Simulation summary

According to DFT (PBEsol), MgS [No. 186] (initial space group P63mc) has a shear sound speed (polycrystalline) of 2.953 km/s and a θD from elastic constants of 350.4 K. According to DFT (PBEsol), BeCd3S2Te2 [No. 42] has a shear sound speed (polycrystalline) of 1.948 km/s and a θD from elastic constants of 220.2 K.